BiAuOS (space group C2/m), holes | r²SCAN + SOC (remark: The undoped crystal's own electrons and holes change the coefficient by 10 μV/K or more up to 10²⁰ per cm³ at 300 K, up to 10²⁰ at 600 K and up to 10²⁰ at 900 K, and the second set's often at heavier doping and lower temperature too. Those values hang on the overlap, and on giving electrons and holes the same relaxation time. r2SCAN can close a real gap. HSE06 gives these bands a gap of 0.03 eV) | S at carrier concentration 1e+18 cm⁻³ and T = 600 K: 51 μV K⁻¹ | S at carrier concentration 1e+19 cm⁻³ and T = 600 K: 55 μV K⁻¹ | S at carrier concentration 1e+20 cm⁻³ and T = 600 K: 74 μV K⁻¹ | S at carrier concentration 1e+21 cm⁻³ and T = 600 K: 47 μV K⁻¹
BaTaF7 (space group P21/m, No. 11), p-type conduction | r²SCAN + SOC (remark: The holes are so heavy that they may hop rather than move in bands, which the calculation assumes) | S at carrier concentration 1e+18 cm⁻³ and T = 600 K: 848 μV K⁻¹ | S at carrier concentration 1e+19 cm⁻³ and T = 600 K: 650 μV K⁻¹ | S at carrier concentration 1e+20 cm⁻³ and T = 600 K: 452 μV K⁻¹ | S at carrier concentration 1e+21 cm⁻³ and T = 600 K: 254 μV K⁻¹
Ba4SnF10 (space group I4/m, No. 87), free carriers (electrons) | HSE06 + SOC | S at carrier concentration 1e+18 cm⁻³ and T = 600 K: -703 μV K⁻¹ | S at carrier concentration 1e+19 cm⁻³ and T = 600 K: -505 μV K⁻¹ | S at carrier concentration 1e+20 cm⁻³ and T = 600 K: -308 μV K⁻¹ | S at carrier concentration 1e+21 cm⁻³ and T = 600 K: -119 μV K⁻¹
Sr2Mg2P3 (space group C2/m), electrons | HSE06 + SOC | S at carrier concentration 1e+18 cm⁻³ and T = 600 K: -584 μV K⁻¹ | S at carrier concentration 1e+19 cm⁻³ and T = 600 K: -387 μV K⁻¹ | S at carrier concentration 1e+20 cm⁻³ and T = 600 K: -197 μV K⁻¹ | S at carrier concentration 1e+21 cm⁻³ and T = 600 K: -32 μV K⁻¹
ordered Rb0.5Li0.5BH4 (space group Cmc21, No. 36), p-type conduction | HSE06 + SOC (remark: The holes are so heavy that they may hop rather than move in bands, which the calculation assumes) | S at carrier concentration 1e+18 cm⁻³ and T = 600 K: 875 μV K⁻¹ | S at carrier concentration 1e+19 cm⁻³ and T = 600 K: 676 μV K⁻¹ | S at carrier concentration 1e+20 cm⁻³ and T = 600 K: 478 μV K⁻¹ | S at carrier concentration 1e+21 cm⁻³ and T = 600 K: 279 μV K⁻¹
Zr3Pd4Bi2Sb2 (space group I-42m, No. 121), free carriers (electrons) | r²SCAN + SOC (remark: The undoped crystal's own electrons and holes change the coefficient by 10 μV/K or more up to 10¹⁸ per cm³ at 600 K and up to 10¹⁹ at 900 K, and the second set's often at heavier doping and lower temperature too. Those values hang on the gap, and on giving electrons and holes the same relaxation time. HSE06 gives these bands a gap of 0.78 eV) | S at carrier concentration 1e+18 cm⁻³ and T = 600 K: -596 μV K⁻¹ | S at carrier concentration 1e+19 cm⁻³ and T = 600 K: -452 μV K⁻¹ | S at carrier concentration 1e+20 cm⁻³ and T = 600 K: -266 μV K⁻¹ | S at carrier concentration 1e+21 cm⁻³ and T = 600 K: -109 μV K⁻¹
ordered Hg0.5Cd0.5S (space group Pna21, No. 33), p-type conduction | HSE06 + SOC | S at carrier concentration 1e+18 cm⁻³ and T = 600 K: 658 μV K⁻¹ | S at carrier concentration 1e+19 cm⁻³ and T = 600 K: 461 μV K⁻¹ | S at carrier concentration 1e+20 cm⁻³ and T = 600 K: 268 μV K⁻¹ | S at carrier concentration 1e+21 cm⁻³ and T = 600 K: 105 μV K⁻¹
BiTeSe3 (space group P21/m), electrons | HSE06 + SOC | S at carrier concentration 1e+18 cm⁻³ and T = 600 K: -1 μV K⁻¹ | S at carrier concentration 1e+19 cm⁻³ and T = 600 K: -1 μV K⁻¹ | S at carrier concentration 1e+20 cm⁻³ and T = 600 K: -1 μV K⁻¹ | S at carrier concentration 1e+21 cm⁻³ and T = 600 K: -4 μV K⁻¹
Pt2NiGe (space group Fmmm), electrons | r²SCAN + SOC (remark: The undoped crystal's own electrons and holes change the coefficient by 10 μV/K or more up to 10²¹ per cm³ at 300 K, up to 10²¹ at 600 K and up to 10²¹ at 900 K, and the second set's often at heavier doping and lower temperature too. Those values, of which some even have their sign reversed, hang on the overlap, and on giving electrons and holes the same relaxation time. HSE06 gives these bands no gap) | S at carrier concentration 1e+18 cm⁻³ and T = 600 K: 19 μV K⁻¹ | S at carrier concentration 1e+19 cm⁻³ and T = 600 K: 19 μV K⁻¹ | S at carrier concentration 1e+20 cm⁻³ and T = 600 K: 15 μV K⁻¹ | S at carrier concentration 1e+21 cm⁻³ and T = 600 K: -29 μV K⁻¹
RbAu3Se2 (space group P-3m1, No. 164), free carriers (electrons) | r²SCAN + SOC | S at carrier concentration 1e+18 cm⁻³ and T = 600 K: -539 μV K⁻¹ | S at carrier concentration 1e+19 cm⁻³ and T = 600 K: -344 μV K⁻¹ | S at carrier concentration 1e+20 cm⁻³ and T = 600 K: -173 μV K⁻¹ | S at carrier concentration 1e+21 cm⁻³ and T = 600 K: -79 μV K⁻¹
alpha-magnesium chloride, free carriers (electrons) | HSE06 + SOC | S at carrier concentration 1e+18 cm⁻³ and T = 600 K: -457 μV K⁻¹ | S at carrier concentration 1e+19 cm⁻³ and T = 600 K: -263 μV K⁻¹ | S at carrier concentration 1e+20 cm⁻³ and T = 600 K: -99 μV K⁻¹
Sr3Zn2P4 (space group C2/m, No. 12), free carriers (electrons) | r²SCAN + SOC (remark: The undoped crystal's own electrons and holes change the coefficient by 10 μV/K or more up to 10²⁰ per cm³ at 300 K, up to 10²⁰ at 600 K and up to 10²⁰ at 900 K, and the second set's often at heavier doping and lower temperature too. Those values hang on the overlap, and on giving electrons and holes the same relaxation time. r2SCAN can close a real gap. HSE06 gives these bands a gap of 0.26 eV) | S at carrier concentration 1e+18 cm⁻³ and T = 600 K: -4 μV K⁻¹ | S at carrier concentration 1e+19 cm⁻³ and T = 600 K: -9 μV K⁻¹ | S at carrier concentration 1e+20 cm⁻³ and T = 600 K: -47 μV K⁻¹ | S at carrier concentration 1e+21 cm⁻³ and T = 600 K: -31 μV K⁻¹